Calculated properties

Formula  Space group  Method  Remark  Result
Sc$_{2}$HfTaN$_{4}$  P$\bar{6}$m2  r2SCAN  the magnetic order is undecided  largest atomic magnetic moment 0.13 μB; magnetisation μ$_{0M}$ 0.07 T; Fermi-level spin polarization magnitude 42 %
half-Heusler TiNiSb  -  the RPA on formation and cohesion (on r²SCAN's orbitals)  -  atomisation energy per atom within the random phase approximation (RPA) 4.39 eV atom⁻¹